With r2SCAN, we obtain for intermetallic Ca8Ga2Al in C2/m a Ca 3d projected DOS at the Fermi level (states/eV per Ca atom) of 0.25, a Ga 4s projected DOS at the Fermi level (states/eV per Ga atom) of 0.004, a Ga 4p projected DOS at the Fermi level (states/eV per Ga atom) of 0.13 and an Al 3p projected DOS at the Fermi level (states/eV per Al atom) of 0.13.
With r2SCAN, we obtain for Y3ScCSb2 in Immm an Y 4d projected DOS at the Fermi level (states/eV per Y atom) of 0.89, a Sc 3d projected DOS at the Fermi level (states/eV per Sc atom) of 0.83, a C 2p projected DOS at the Fermi level (states/eV per C atom) of 0.084, a Sb 5s projected DOS at the Fermi level (states/eV per Sb atom) of 0.006 and a Sb 5p projected DOS at the Fermi level (states/eV per Sb atom) of 0.079.
With r2SCAN, we obtain for intermetallic Cr2Rh8Pt in C2/m a Cr 3d projected DOS at the Fermi level (states/eV per Cr atom) of 0.86, a Rh 4d projected DOS at the Fermi level (states/eV per Rh atom) of 1.04 and a Pt 5d projected DOS at the Fermi level (states/eV per Pt atom) of 0.74.
Calculations on intermetallic V2Ni4Pt3 in P-1 with r2SCAN yield a V 3d projected DOS at the Fermi level (states/eV per V atom) of 1.28, a Ni 3d projected DOS at the Fermi level (states/eV per Ni atom) of 1.05 and a Pt 5d projected DOS at the Fermi level (states/eV per Pt atom) of 0.51.